{"formula": "trigonal Tl₂LiMnH₆", "sg": "P3̄m1", "case": "on the lattice of Cs2LiMnH6", "xc": "PBEsol", "remark": "doubtful", "magnetocrystalline anisotropy (positive for an easy axis) [meV/atom]": -0.201, "magnetocrystalline anisotropy per volume (positive for an easy axis) [MJ/m³]": -2.049}
{"formula": "NbCoSe2", "sg": "P-4m2", "case": "+1.2% biaxial strain in the (001) plane", "xc": "rVV10", "remark": "doubtful", "magnetocrystalline anisotropy (positive for an easy axis) [meV/atom]": -0.044}
{"formula": "rhombohedral MnPtS₂", "sg": "R3̄m", "xc": "LDA", "remark": "doubtful", "magnetocrystalline anisotropy (positive for an easy axis) [meV/atom]": 0.017, "magnetocrystalline anisotropy per volume (positive for an easy axis) [MJ/m³]": 0.188}
{"formula": "orthorhombic VMnIrNi", "sg": "Pmmm", "xc": "LDA", "remark": "doubtful", "magnetocrystalline anisotropy (positive for an easy axis) [meV/atom]": -0.042, "magnetocrystalline anisotropy per volume (positive for an easy axis) [MJ/m³]": -0.577}
{"formula": "rhombohedral CoAg", "sg": "R3̄m", "xc": "PBEsol", "remark": "doubtful", "magnetocrystalline anisotropy (positive for an easy axis) [meV/atom]": -0.100}
{"formula": "tetragonal IrCo₃Ag₃Cu", "sg": "P4̄m2", "xc": "PBEsol", "remark": "doubtful", "magnetocrystalline anisotropy (positive for an easy axis) [meV/atom]": 0.073}
{"formula": "tetragonal MnRu₃Al₂", "sg": "P4/mmm", "xc": "PBEsol", "remark": "not the ground state; doubtful", "magnetocrystalline anisotropy (positive for an easy axis) [meV/atom]": 0.000, "magnetocrystalline anisotropy per volume (positive for an easy axis) [MJ/m³]": 0.005}
{"formula": "orthorhombic CoPt₂Cu₃", "sg": "Pmmm", "xc": "PBEsol", "remark": "doubtful", "magnetocrystalline anisotropy (positive for an easy axis) [meV/atom]": -0.022, "magnetocrystalline anisotropy per volume (positive for an easy axis) [MJ/m³]": -0.276}
{"formula": "Co2PtNi3", "sg": "P3m1", "case": "-3.6% biaxial strain in the (0001) plane", "xc": "PBEsol", "remark": "doubtful", "magnetocrystalline anisotropy (positive for an easy axis) [meV/atom]": 0.249, "magnetocrystalline anisotropy per volume (positive for an easy axis) [MJ/m³]": 3.656}
{"formula": "cubic GaFe", "sg": "Pm3̄m", "xc": "PBEsol", "magnetocrystalline anisotropy (positive for an easy axis) [meV/atom]": 0.000, "magnetocrystalline anisotropy per volume (positive for an easy axis) [MJ/m³]": 0.000, "orbital moment of the most magnetic element [μB]": 0.036, "Poisson's ratio (Hill average)": 0.303, "longitudinal speed of sound in a polycrystal [km/s]": 5.993, "transverse speed of sound in a polycrystal [km/s]": 3.185}
{"formula": "tetragonal MnAuLi", "sg": "I4mm", "xc": "PBEsol", "remark": "doubtful", "magnetocrystalline anisotropy (positive for an easy axis) [meV/atom]": 0.022, "magnetocrystalline anisotropy per volume (positive for an easy axis) [MJ/m³]": 0.238}
{"formula": "orthorhombic Y₂Ir₂Co", "sg": "Immm", "case": "at 15 GPa", "xc": "PBEsol", "remark": "doubtful", "magnetocrystalline anisotropy (positive for an easy axis) [meV/atom]": 0.202, "magnetocrystalline anisotropy per volume (positive for an easy axis) [MJ/m³]": 1.887}
{"formula": "Co2PtCu", "sg": "P4mm", "case": "on the lattice of Co2NiCu", "xc": "LDA", "remark": "doubtful", "magnetocrystalline anisotropy (positive for an easy axis) [meV/atom]": 0.036, "magnetocrystalline anisotropy per volume (positive for an easy axis) [MJ/m³]": 0.572}
{"formula": "orthorhombic MnAuNiAl", "sg": "Pmmm", "xc": "LDA", "remark": "not the ground state", "magnetocrystalline anisotropy (positive for an easy axis) [meV/atom]": -0.077, "magnetocrystalline anisotropy per volume (positive for an easy axis) [MJ/m³]": -0.957, "orbital moment of the most magnetic element [μB]": 0.022, "Poisson's ratio (Hill average)": 0.325, "longitudinal speed of sound in a polycrystal [km/s]": 5.114, "transverse speed of sound in a polycrystal [km/s]": 2.606}
{"formula": "tetragonal Fe₂WCSn", "sg": "P4/mmm", "case": "+1% biaxial strain in the (001) plane", "xc": "PBEsol", "remark": "doubtful", "magnetocrystalline anisotropy (positive for an easy axis) [meV/atom]": 0.274, "magnetocrystalline anisotropy per volume (positive for an easy axis) [MJ/m³]": 3.417}
{"formula": "rhombohedral MnTeS₂", "sg": "R3̄m", "case": "-2% biaxial strain in the (0001) plane", "xc": "PBEsol", "remark": "doubtful", "magnetocrystalline anisotropy (positive for an easy axis) [meV/atom]": -0.119}
{"formula": "MnIr2Al4", "sg": "R-3m", "xc": "PBEsol", "remark": "doubtful", "magnetocrystalline anisotropy (positive for an easy axis) [meV/atom]": -0.217, "magnetocrystalline anisotropy per volume (positive for an easy axis) [MJ/m³]": -2.368}
{"formula": "orthorhombic FePt₂Pd", "sg": "Pmmm", "case": "on the lattice of FePt2Ni", "xc": "PBEsol", "remark": "doubtful", "magnetocrystalline anisotropy (positive for an easy axis) [meV/atom]": -0.321, "magnetocrystalline anisotropy per volume (positive for an easy axis) [MJ/m³]": -3.920}
{"formula": "tetragonal TiMn₂Fe₅", "sg": "I4/mmm", "case": "at 10 GPa", "xc": "LDA", "remark": "doubtful", "magnetocrystalline anisotropy (positive for an easy axis) [meV/atom]": 0.015, "magnetocrystalline anisotropy per volume (positive for an easy axis) [MJ/m³]": 0.235, "orbital moment of the most magnetic element [μB]": 0.023}
{"formula": "tetragonal MnIrCoAl", "sg": "P4/nmm", "case": "+2.4% uniaxial strain along [001]", "xc": "PBEsol", "remark": "doubtful", "magnetocrystalline anisotropy (positive for an easy axis) [meV/atom]": 0.395, "magnetocrystalline anisotropy per volume (positive for an easy axis) [MJ/m³]": 5.042}
{"formula": "tetragonal CoAg₂Cu₂", "sg": "I4/mmm", "case": "+1% biaxial strain in the (001) plane", "xc": "PBEsol", "remark": "doubtful", "magnetocrystalline anisotropy (positive for an easy axis) [meV/atom]": 0.040, "magnetocrystalline anisotropy per volume (positive for an easy axis) [MJ/m³]": 0.482}
{"formula": "trigonal Ni₂Cu", "sg": "P3̄m1", "case": "+1.5% biaxial strain in the (0001) plane", "xc": "LDA", "remark": "doubtful: differences from other cells or methods may come from unequal k-meshes, smearings or other settings", "magnetocrystalline anisotropy (positive for an easy axis) [meV/atom]": -0.064, "magnetocrystalline anisotropy per volume (positive for an easy axis) [MJ/m³]": -0.977}
{"formula": "trigonal RuCo₄Ni", "sg": "P3m1", "xc": "PBEsol", "remark": "doubtful", "magnetocrystalline anisotropy (positive for an easy axis) [meV/atom]": -0.049, "magnetocrystalline anisotropy per volume (positive for an easy axis) [MJ/m³]": -0.712}
{"formula": "Fe5GaPb2", "sg": "I4/mmm", "xc": "PBEsol", "remark": "doubtful", "magnetocrystalline anisotropy (positive for an easy axis) [meV/atom]": -0.455, "magnetocrystalline anisotropy per volume (positive for an easy axis) [MJ/m³]": -4.981}
{"formula": "Co3Mn", "sg": "P-6m2", "case": "on the lattice of Co3Pt", "xc": "PBEsol", "remark": "doubtful", "magnetocrystalline anisotropy (positive for an easy axis) [meV/atom]": -0.325, "magnetocrystalline anisotropy per volume (positive for an easy axis) [MJ/m³]": -4.392}
{"formula": "tetragonal ScMnPt₂", "sg": "P4/mmm", "case": "-3.6% biaxial strain in the (001) plane", "xc": "WC", "remark": "doubtful", "magnetocrystalline anisotropy (positive for an easy axis) [meV/atom]": 0.518}
{"formula": "tetragonal MnCoZn₂", "sg": "I4/mmm", "case": "at 9 GPa", "xc": "PBEsol", "remark": "doubtful", "magnetocrystalline anisotropy (positive for an easy axis) [meV/atom]": 0.092}
{"formula": "cubic CoPt₇", "sg": "Fm3̄m", "case": "-2% biaxial strain in the (001) plane", "xc": "PBEsol", "remark": "doubtful", "magnetocrystalline anisotropy (positive for an easy axis) [meV/atom]": 0.034, "magnetocrystalline anisotropy per volume (positive for an easy axis) [MJ/m³]": 0.385}
{"formula": "hexagonal Ti₂FeN", "sg": "P6₃/mmc", "xc": "PBEsol", "remark": "doubtful", "magnetocrystalline anisotropy (positive for an easy axis) [meV/atom]": -0.019, "magnetocrystalline anisotropy per volume (positive for an easy axis) [MJ/m³]": -0.263}
{"formula": "tetragonal FePt₄Zn", "sg": "P4/mmm", "case": "-4.5% biaxial strain in the (001) plane, other dimensions held", "xc": "LDA", "remark": "doubtful", "magnetocrystalline anisotropy (positive for an easy axis) [meV/atom]": 0.776, "magnetocrystalline anisotropy per volume (positive for an easy axis) [MJ/m³]": 9.898}
{"formula": "orthorhombic FeCoPtPd", "sg": "Pmmm", "case": "on the lattice of FeCoPtNi", "xc": "PBEsol", "remark": "doubtful", "magnetocrystalline anisotropy (positive for an easy axis) [meV/atom]": 0.708, "magnetocrystalline anisotropy per volume (positive for an easy axis) [MJ/m³]": 9.523}
{"formula": "hexagonal Fe₃SnTe₂", "sg": "P6₃/mmc", "xc": "rVV10", "remark": "doubtful", "magnetocrystalline anisotropy (positive for an easy axis) [meV/atom]": 0.372}